Calculated properties

1. orthorhombic Cs2CuVTe3S in Pbcm: r2SCAN calculated lowest direct bandgap 0.77 eV
2. monoclinic Na2Cd2Te3 in C2/c, temperature: 300: Boltzmann equation in PET-MAD, on a structure that the potential relaxed and DFT didn't isotropic average of the lattice thermal conductivity κ_l at 300 K from MLP-based BTE calculations 0.45 W/(m K), largest principal value of the lattice thermal conductivity tensor at 300 K (machine learning interatomic potential, phonon BTE) 0.53 W/(m K), κ_L along the lowest-κ direction at 300 K (MLIP, BTE) 0.34 W/(m K), MLIP-based Boltzmann-transport lattice thermal conductivity anisotropy (highest/lowest direction) at 300 K 1.55, direction-averaged LTC in the isotopically pure limit at 300 K (MLP-based phonon BTE) 0.45 W/(m K), avg. phonon linewidth/frequency (300 K, BTE, ML potential) 7.90 %
3. orthorhombic Li2InI3 in Cmcm: Meep, on r2SCAN with the gap of HSE06 wire-grid polarizer extinction ratio at 193 nm 12.3 dB, WGP transmission T (λ = 193 nm) 29 %
4. trigonal La14Ti12O45 in P312: r2SCANh ε_∞ 5.23
5. tetragonal HgIn2SnP4 in I-42m, temperature: 300, grain: 50: Boltzmann equation in the hybrid HSE06 average lattice thermal conductivity at 300 K from the Boltzmann transport equation (HSE06) 8.63 W/(m K), HSE06 Boltzmann-transport lattice thermal conductivity κ_l along the poorest-conducting direction at 300 K 8.51 W/(m K), lattice thermal conductivity anisotropy ratio κ_max/κ_min at 300 K (BTE, HSE06) 1.02, average phonon broadening relative to mode frequency at 300 K from the BTE with the HSE06 hybrid functional 0.51 %, relative coherence contribution to the lattice thermal conductivity at 300 K (BTE, HSE06) 0.62 %, directionally averaged HSE06 κ_L at 300 K with 50 nm grains 3.1 W/(m K)
6. rhombohedral Pb2Ge3Te5 in R3m, (11-20) surface plane: r2SCAN+rVV10 surface energy σ 0.44 J m-2
7. cubic CdSe (cadmium(II) selenide) in Fm-3m: r2SCANh (remark: without LO-TO splitting) highest Γ-point phonon frequency 90 1/cm [observed: CdSe (wurtzite, P63mc): zone-centre TO phonon 166 cm⁻¹ (single crystal, A1)]
8. tetragonal Zr2Nb6MoPb in P4/mmm: r2SCAN cell volume per atom 19.5 Å³/atom
9. monoclinic Ba2InUS6 in P2_1/c: r2SCAN largest atom-resolved magnetic moment 1.18 μB, magnetization 0.00 T, ferromagnetic stabilization energy relative to the lowest competing magnetic order -5 meV per magnetic atom
10. orthorhombic La3RhO in Pnma: r2SCAN net magnetic moment μ 0.00 μB per atom
11. PbCuOTe in P4/nmm: r2SCAN modulus of elasticity in shear 17 GPa, Young's modulus (Y) 41 GPa
12. Sc6Sb2TeI6 in P-3m1: r2SCAN net magnetic moment μ 0.00 μB per atom
13. GaP3N6 in Fdd2: r2SCAN net magnetic moment μ 0.00 μB per atom
14. LiAgSc2S4 in Imma: HSE06 calculated lowest direct bandgap 2.57 eV
15. trigonal MgZrN2 in P3m1: HSE06 calculated lowest direct bandgap 4.18 eV, calculated density 4.73 g cm⁻³, energy above the convex hull of competing phases 97 meV atom⁻¹
16. rhombohedral MgTi3N4 in R-3m, spin-orbit: if heavy: r2SCAN electrical resistivity of a square nanowire 8 nm wide at 300 K (r2SCAN, with any SOC correction) 70.4 μΩ·cm